Computed values

Sc2Ni2Zn3 [C2/m] by DFT (r2SCAN) (remark: metallic, and in good metals electrons carry most of the heat) → bulk over shear modulus 2.38, longitudinal sound speed 5.22 km/s, transverse sound speed 2.71 km/s, mean sound speed 3.03 km/s, Debye temperature 365 K, minimum lattice thermal conductivity 0.97 W/(m K)
C<sub>7</sub>H<sub>11</sub>NO<sub>4</sub>S [P-1, triclinic] by r²SCAN+rVV10 → bulk over shear modulus 2.15, longitudinal sound speed 3.91 km/s, transverse sound speed 2.09 km/s, mean sound speed 2.34 km/s, Debye temperature 337 K, minimum lattice thermal conductivity 1.1 W/(m K)